Simulation summary

formula, symmetry, functional, r2SCAN Boltzmann-transport lattice thermal conductivity κl along the best-conducting direction at 300 K [W/(m·K)]
AgBe2GaS4, "I-42m, tetragonal", r2SCAN meta-GGA, 8.33